{"compound": "non-crystalline InGaZnO4", "system": "Ga atom (bonded to 4 O; 2.36 Å from the defect) at an O vacancy (charge +2; the missing O was bonded to 1 In, 1 Ga and 2 Zn; nearest metals Zn at 1.9 Å, Ga at 2.4 Å, Zn at 2.5 Å, In at 2.6 Å and Ga at 3.4 Å)", "method": "DFT-r2SCAN", "remark": "such values missed their lab check; a learned potential made the glass; includes a lasting rearrangement of the glass", "quadrupole coupling C_Q of ⁷¹Ga [MHz]": 18.3, "field-gradient asymmetry η": 0.64}
{"compound": "amorphous oxide with a metal composition of In:Ga:Zn = 1:3:2", "system": "Ga atom (neighbours O at 1.81, 1.85 and 1.85 Å; H at 1.64 Å; nearest metal Ga at 3.06 Å; 1.64 Å from the defect) at an O vacancy holding two H (charge 0; as two H on metals; the missing O was bonded to 2 Ga and 1 Zn; nearest metals Ga at 1.7 Å, Zn at 2.0 Å, Ga at 2.0 Å, Ga at 3.1 Å and In at 3.4 Å)", "method": "HSE06 on r2SCAN geometries", "remark": "such values missed their lab check; a learned potential made the glass", "quadrupole coupling C_Q of ⁷¹Ga [MHz]": 8.7, "field-gradient asymmetry η": 0.25}
{"compound": "a-In-Ga-O (cation ratio In:Ga = 1:5)", "system": "Ga atom (bonded to 5 O at 1.84 to 2.17 Å), defect-free, melt-quenched sample 1", "method": "r2SCAN with semicore states", "remark": "such values missed their lab check; a learned potential made the glass; the sign means little, as η is near 1", "quadrupole coupling C_Q of ⁷¹Ga [MHz]": -27.4}
{"compound": "amorphous oxide with a metal composition of In:Ga:Zn = 2:2:1", "system": "Ga atom (bonded to 4 O at 1.81 to 1.87 Å) (the lower in coupling of 2 such), defect-free, melt-quenched sample 8", "method": "DFT-r2SCAN", "remark": "such values missed their lab check; a learned potential made the glass", "quadrupole coupling C_Q of ⁷¹Ga [MHz]": -16.7, "field-gradient asymmetry η": 0.80}
{"compound": "amorphous Ga2O3", "system": "Ga atom (bonded to 4 O at 1.80 to 1.94 Å), defect-free, quenched sample 1", "method": "r2SCAN with semicore states", "remark": "such values missed their lab check; a learned potential made the glass", "quadrupole coupling C_Q of ⁷¹Ga [MHz]": -14.2}
{"compound": "amorphous In-Ga oxide (In:Ga = 1:2)", "system": "Ga atom (bonded to 5 O at 1.87 to 1.96 Å), defect-free, quenched sample 2", "method": "r2SCAN with semicore states", "remark": "such values missed their lab check; a learned potential made the glass", "quadrupole coupling C_Q of ⁷¹Ga [MHz]": -12.3}